Formula  Functional  Remark  Result
cubic barium zirconate (110)/zinc-blende zinc telluride (110) junction  r2SCAN+rVV10 with HSE06 band edges  -  valence band offset of BaZrO3 with respect to ZnTe -3.23 eV; conduction band offset of BaZrO3 with respect to ZnTe -0.583 eV
W(110) on HfO2(001) (baddeleyite structure)  r2SCAN+rVV10  -  interfacial distance 1.47 Å
cubic neodymium hexaboride (111)/monoclinic molybdenum dioxide (100) interface  r2SCAN+rVV10  -  W_sep 1.99 J/m^2; shortest distance across the interface 1.47 Å; work function difference (NdB6 minus MoO2) -0.116 eV
orthorhombic Ba5Sb4(100)/cubic ScAuSn(100) junction  r2SCAN+rVV10 with HSE06 band edges  -  valence band offset of Ba5Sb4 with respect to ScAuSn -0.590 eV; conduction band offset of Ba5Sb4 with respect to ScAuSn -0.0319 eV
pyrite-type palladium diarsenide (100)/cubic calcium selenide (100) interface  r2SCAN+rVV10  this method failed a lab check: work of separation  W_sep 0.608 J/m^2
cubic boron phosphide (100)/orthorhombic Ba2ZnBi2(010) junction  r2SCAN+rVV10 with HSE06 band edges  -  valence band offset of BP with respect to Ba2ZnBi2 -1.06 eV; conduction band offset of BP with respect to Ba2ZnBi2 0.859 eV
monoclinic lutetium niobate (010)/cubic silicon(111) interface  r2SCAN+rVV10  -  shortest distance across the interface 1.70 Å
Rh2Si on GaAs(110)  r2SCAN with HSE06 band edges  this method failed a lab check: a barrier's change between two contacts on one III–V crystal; this method failed a lab check: a barrier's change between two nitrides or other such compounds on Si or Ge  n-type Schottky barrier 0.381 eV; p-type Schottky barrier 0.845 eV
Fm-3m Pb(111) on R-3m RbSmO2(0001)  r2SCAN+rVV10  this method failed a lab check: work of separation  W_sep 0.271 J/m^2
tetragonal Rb2HgO2(110)/cubic silicon(110) interface, fit 4  r2SCAN+rVV10  -  W_sep 1.83 J/m^2; shortest distance across the interface 1.60 Å; interface dipole -2.93 eV
Cc Ga2Se3(010) on P42/mnm MgF2(100)  r2SCAN+rVV10  -  W_sep 0.181 J/m^2; shortest distance across the interface 2.20 Å; interface dipole 0.0314 eV
spinel magnesium scandium sulfide (100)/cubic carbon(100) interface, fit 3  r2SCAN+rVV10  -  shortest distance across the interface 1.77 Å
R3c BiFeO3(11-20) on Cmc21 BaMgF4(010)  r2SCAN+rVV10 with HSE06 band edges  -  valence band offset of BiFeO3 with respect to BaMgF4 3.85 eV; conduction band offset of BiFeO3 with respect to BaMgF4 -2.24 eV
tetragonal barium tungstate (001)/perovskite calcium stannate (010) interface  r2SCAN+rVV10  -  W_sep 1.45 J/m^2; shortest distance across the interface 2.21 Å; interface dipole -0.652 eV
perovskite Ti3AlN(100)/cubic strontium oxide (100) Schottky contact  r2SCAN+rVV10 with HSE06 band edges  this method failed a lab check: a barrier's change between two metals on one substrate  n-type Schottky barrier 0.614 eV; p-type Schottky barrier 4.16 eV
cubic rubidium chloride (100)/orthorhombic KAs(001) interface  r2SCAN+rVV10  -  W_sep 0.308 J/m^2; shortest distance across the interface 2.98 Å; interface dipole 0.101 eV